Calculated properties

LDA run on Ta1 W1 in #141 finished: density of states within about 0.4 eV of the Fermi energy = 0.722 states/eV per atom
MACE-MPA-0 (machine-learned potential) run on protactinium nitride in #186 finished: bulk modulus = 105 GPa